scalar-relativistic r2SCAN gives a two-atom system of uncharged Hf and Tl in free space (lowest state found, repulsive part of V(R), classical collision of moving Hf with stationary Tl, lab-frame projectile energy) (remark: not checked against measurements) a nuclear stopping cross section (at 187 eV) of 542 eV Å², a nuclear stopping cross section (at 562 eV) of 1060 eV Å², a nuclear stopping cross section (at 1873 eV) of 2090 eV Å² and a nuclear stopping cross section (at 5620 eV) of 3670 eV Å².